Simulation summary

an extra Ru atom in amorphous SiBCN with 8% H, charge -1, Fermi level at mid-gap, mean over cells' lowest sites by r²SCAN (remark: not checked against measurements; the glass is a bond-switching model; charge or spin leaves the guest in some cells; the guest binds to a flaw of the glass in some cells; the glass settled further in some cells) -> solution energy with respect to elemental bulk Ru 2.13 eV, incorporation energy relative to an isolated Ru atom -4.14 eV
a-InGaZnO₄ cooled at a rate of 270 × 10¹² K/s, In atom (bonded to 4 O; to 5 O without the defect; 1.77 Å from the defect) at an O vacancy with one H 3.5 Å away (charge -1; as H on metal; the missing O was bonded to 1 In and 3 Zn; the metals nearest to the vacant site are In at 1.6 Å, In at 1.8 Å, Zn at 2.0 Å, Zn at 3.6 Å and In at 3.9 Å) by r²SCAN (remark: such values missed their lab check, which had only other elements; a learned potential made the glass; metals trap two of the electrons, and in HSE06 such forms are almost never as stable as charge +1; includes a lasting rearrangement of the glass) -> ¹¹⁵In quadrupolar coupling constant C_Q -216 MHz, quadrupole asymmetry parameter η 0.88
ZrSi2 [Cmcm], Rh migration by the vacancy mechanism, on Si's site, paired with a vacancy of Si, axes c < a < b by r²SCAN -> Bader atomic charge of rhodium in the transition-state configuration -0.80 e, m_Rh at the TS 0 μ_B, relaxation volume at the saddle point -0.9 Å^3, shortest Rh–Si separation in the transition-state geometry 2.49 angstrom, shortest Rh–Zr separation in the transition-state geometry 2.71 angstrom
a-InZnO (In:Zn = 1:5), Zn atom (bonded to 4 O and 1 H; to 4 O without the defect; 1.93 Å from the defect) at an O vacancy holding one H (charge -1; as H on metal; the missing O was bonded to 1 In and 3 Zn; nearest metals Zn at 1.6 Å, Zn at 1.9 Å, In at 2.1 Å, Zn at 2.5 Å and Zn at 3.1 Å) by HSE06 on r2SCAN geometries (remark: such values missed their lab check; a learned potential made the glass; it may ionize in a larger cell; metals trap two of the electrons, and in HSE06 such forms are almost never as stable as charge +1; the sign means little, as η is near 1) -> ⁶⁷Zn quadrupolar coupling constant C_Q -23.6 MHz
reaction SiH2I2* → SiHI2* + H* on Si-terminated tetragonal MoSi2(112) precovered with 3.6 (Cp) per nm², surface cell area 1.65 nm² by rev-vdW-DF2 (remark: the layer rearranges into a higher form than its reference, and a lower one may exist; the search may have missed a lower arrangement of the layer; the barrier may be too low, as DFT didn't follow the whole path) -> dTS(Si-H), breaking bond 1.88 angstrom, TS imaginary mode frequency with a frozen slab (absolute value) 129 cm^-1, net charge on the adsorbate at the saddle point (Bader partitioning) -0.49 e, ZPE(TS) − ZPE(reactant state) -0.12 eV
non-crystalline In–Ga–Zn oxide with [In]:[Ga]:[Zn] = 2:3:1, O atom (neighbours Ga at 1.79 Å (which has 4 O), In at 2.08 Å (5 O), In at 2.11 Å (6 O)), quenched structure 8, no defects by HSE06 ΔSCF on r2SCAN geometries (remark: not checked against measurements; a learned potential made the glass) -> O 1s core-level binding energy shift relative to the O average in the defect-free film -0.02 eV
monoclinic gallium oxide, substitutional Ti impurity at the Ga site complexed with a substitutional Li impurity at the Ga site, charge +1, spin 1, on the Ga site with 4 O at a mean 1.84 Å and the Ga site with 6 O at a mean 2.00 Å, about C1 symmetry, nucleus: O with 2 Ga at 1.89 to 2.01 Å and 1 Li at 1.93 Å, with the most spin by HSE -> ¹⁷O principal hyperfine coupling constant (smallest in magnitude) 31.8 MHz, intermediate-magnitude principal value of the ¹⁷O hyperfine tensor 33.0 MHz, ¹⁷O A-tensor eigenvalue of largest magnitude -156 MHz, core correction A1c to the ¹⁷O Fermi-contact hyperfine coupling 53.6 MHz
w-aluminum nitride, substitutional Hf impurity at the Al site complexed with a substitutional Be impurity at the Al site, lowest-energy structure taken separately for each charge by HSE (remark: not checked against measurements) -> relaxation volume ΔV_rel of the -1 charge state, Fermi energy at the valence band edge 4.9 Å^3, ΔV_rel (q = -1, EF = EC) -2.1 Å^3, linear strain dependence of the formation energy under in-plane biaxial tension on (001), defect charge -1, Fermi level pinned at the valence band edge -253 meV/%, strain sensitivity of the defect formation energy under [100] uniaxial tensile stress, signed minimum over orientations (q = -1, Fermi level at VBM) -97 meV/%, max ∂E_form/∂ε for [100] uniaxial stress, tension positive, maximum taken over orientations, charge state q = -1, εF = VBM -82 meV/%
MgZn7Se8 [F-43m], interstitial Ti, an ordered alloy by r²SCAN -> nearest-neighbour Ti–Se distance, charge state +4 2.39 angstrom, nearest-neighbour Ti–Se distance, charge state +3 2.47 angstrom, nearest-neighbour Ti–Zn distance, charge state +2 2.72 angstrom, nearest-neighbour Ti–Zn distance, charge state +1 2.67 angstrom
Al-terminated NiAl(100) surface with one Al atom at 5.7 Å depth replaced by W by BEEF-vdW on rescaled rev-vdW-DF2 geometries (remark: the same calculation in rev-vdW-DF2 missed its lab check on pure metals; the clean slab may be magnetic) -> energy to replace one aluminum atom with tungsten using the elemental solids as reservoirs 2.55 eV
tetragonal P4mm PbTiO₃(001) ferroelectric capacitor with Au(001) electrodes under short-circuit boundary conditions, film of 16 cation planes ending in TiO₂ below and PbO above, gold (fcc) electrodes adopting the film's in-plane lattice, abrupt single-domain model, polarized toward the top interface by spontaneous reversal from the opposite polarity, planes counted from the interface P points away from by r2SCAN+rVV10 (remark: not checked against measurements; the electrode is strained by up to 5.7%) -> Fermi-level density of states of cation layer 13 0.0011 per eV per cation, Fermi-level density of states of cation layer 14 0.0055 per eV per cation, Fermi-level density of states of cation layer 15 0.020 per eV per cation, Fermi-level density of states of cation layer 16 0.14 per eV per cation
polar o-phase (Pca21) ZrO₂ (011) film with 8 layers of metal ions and vacuum on both sides, c as the polar axis, uptake of 1 NH₃ per surface in a 38 Å² cell by r2SCAN+rVV10 (remark: not checked against measurements; includes the effect of the field from its faces' net charge; the bare film is only metastable; it may have no barrier to the lower form; only metastable) -> ΔE_ads per NH₃ vs. the bare slab (exothermic if negative) -1.306 eV
vapor-phase conversion of Pt(CH₂CHCH₂)₂ into PtH(CH₂CHCH₂)₂(SiCl₃) via SiHCl₃ oxidative addition by r2SCAN-D4//ωB97X-D3(BJ) (remark: the same calculation in ωB97M-V missed its lab check on activation energies) -> ΔH‡ (298 K, singlet path, vs. separated reactants) 28.0 kJ mol⁻¹
a-InGaO (In:Ga = 2:1), O atom (bonded to 2 In and 1 Ga; 3.42 Å from the defect) at interstitial H (charge -1; as a hydroxyl; nearest metals Ga at 2.4 Å, In at 2.5 Å, In at 2.7 Å, In at 2.9 Å and In at 3.0 Å) by r²SCAN (remark: such values missed their lab check; a learned potential made the glass; the structure isn't a minimum in HSE06; it may ionize in a larger cell; metals trap two of the electrons, and in HSE06 such forms are almost never as stable as charge +1) -> ¹⁷O quadrupole coupling constant (C_Q) 4.80 MHz, quadrupole asymmetry parameter η 0.36
cubic Sc2O3 [Ia-3], Ge migration by the interstitial mechanism, path: the lowest for long-range travel, charge +4 by DD-r2SCAN (remark: not checked against measurements) -> migration energy ΔEm 1.94 eV, volume of migration, defined as +∂Em/∂p 5.6 Å^3, lowest slope of migration energy vs. tensile biaxial strain in the (001) plane among hop orientations -287 meV/%, strain derivative of the migration barrier for biaxial strain in the (001) plane (tensile positive), maximum over orientations 65 meV/%, min. dE_m/dε over orientations (uniaxial stress ∥ [110], tensile ε > 0) -202 meV/%, upper limit over orientations of the slope of hopping barrier versus tensile strain, uniaxial loading along [110] 119 meV/%
O-vacancy defect near the HfO₂(100) (orthorhombic)/SiO₂ (amorphous) interface, 0.3 Å into the orthorhombic HfO2 from interface 1, total charge 0, reaction: the O vacancy + H2 → 2 H on its cations by r²SCAN (remark: one path at one site in one model; the bonds that change differ from those named; not checked against measurements) -> energy of the reaction-path starting point relative to the neutral site and H₂ at infinite separation 0.13 eV, transition-state energy, ETS, with the bare neutral site and H₂ in the gas phase as the energy zero 1.46 eV, energy of the final state with respect to the neutral site plus free H₂ -0.39 eV
additional boron atom in the amorphous Ru₅₀Zr₅₀ matrix, initial guess: largest voids, structure relaxed, mean across sites by r²SCAN (remark: not checked against measurements; a learned potential made the glass) -> solution energy with respect to elemental bulk B -0.78 eV, solution energy at the saddle point of the lowest-barrier hop, relative to bulk B -0.06 eV
zirconium nitride [Fm3̄m], interstitial vanadium diffusion by optB86b-vdW on r2SCAN geometries (remark: not checked against measurements) -> migration barrier in all three dimensions 0.71 eV, transition-state solution energy of V, highest saddle, vs. elemental bulk V 8.32 eV
bond-breaking step CH₃OH* → CH₂OH* + hydrogen adatom on iridium (111) with a preadsorbed CO density of 7.8 nm⁻², surface cell area 1.03 nm² by RPBE//rev-vdW-DF2 (remark: the layer rearranges into a higher form than its reference, and a lower one may exist) -> ETS − E(separately adsorbed products) 0.94 eV, apparent activation energy relative to the gas-phase reactant 1.89 eV, transition-state destabilisation relative to the clean surface, both energies referenced to the gas (positive = less stable) 1.19 eV
5-atom nickel cluster supported on monolayer PtSe₂ in the 1T phase, no reaction with the surface by r2SCAN+rVV10 (remark: this method missed its lab check; rests on an intact structure that is metastable against reacting with the surface; the heaped form may be barely stable, or a saddle; the flat form isn't level) -> flat-lying to heaped or upright conversion energy 0.02 eV
m-hafnium oxide, substitutional In impurity at the Hf site complexed with a substitutional F impurity at the O site, charge -1, spin 1/2, on the O site with 3 Hf at a mean 2.08 Å, about C1 symmetry, nucleus: O with 3 Hf at 2.07 to 2.19 Å and 1 In at 2.41 Å, 2.41 Å from the atom with the most spin by r2SCAN on HSE06 geometries (remark: this charge is never the stable one) -> eQV_zz/h at the ¹⁷O nucleus -1.13 MHz, spin-up minus spin-down electron count in the atom's Voronoi cell 0.048 electrons
a-InZnO (In:Zn = 1:3), O atom (bonded to 1 In and 3 Zn; 2.55 Å from the defect) at an O vacancy with one H 3.5 Å away (charge -1; as H on metal; the missing O was bonded to 1 In and 3 Zn; the metals nearest to the vacant site are Zn at 1.5 Å, Zn at 2.0 Å, Zn at 2.1 Å, In at 2.1 Å and In at 3.5 Å) by r²SCAN (remark: not checked against measurements; a learned potential made the glass; it may ionize in a larger cell; metals trap two of the electrons, and in HSE06 such forms are almost never as stable as charge +1; without the cell's charged background, about 0.2 eV higher per unit of positive charge; with the core hole its sign may differ) -> O 1s XPS binding energy shift (initial-state approximation) referenced to the mean of all O sites in the defect-free film -0.21 eV, initial-state chemical shift of the O 1s XPS binding energy from the same atom's defect-free value -0.33 eV
H-terminated 4H-SiC(0001) (one H per top Si) with 9.2 H per nm² replaced by Cl, removal of one surface atom as CCl4(g), 0.98 nm² surface cell by rev-vdW-DF2//r2SCAN+rVV10 (remark: not checked against measurements; a rebuilt layer, which a real surface needn't reach; an upper bound; on the hexagonally stacked one of this polytype's two terraces) -> ΔE_removal at the most favorable site found, with any ligands drawn from the surface 11.98 eV
a-SiO₂ surface with an areal OH density of 4.1 × 10¹⁴ cm⁻², reaction O-H* + O-Sn(iPr)(NMe2)2* → (O)2Sn(iPr)(NMe2)* + HNMe2 (later ligand exchange; following O-H* + Sn(iPr)(NMe2)3 → O-Sn(iPr)(NMe2)2* + HNMe2; the grafted Sn is bonded to one O of the surface), 1.45 nm² supercell by HSE06-D3(BJ)//r2SCAN+rVV10 (remark: r2SCAN+rVV10 missed its lab check on barriers; may be largely strain; one patch of a glass that a learned potential made) -> barrier height ΔE‡ 0.29 eV, reverse activation energy relative to the adsorbed products 0.39 eV, overall ΔE‡ including the desorption step (greatest rise from any state to any that follows it) 0.67 eV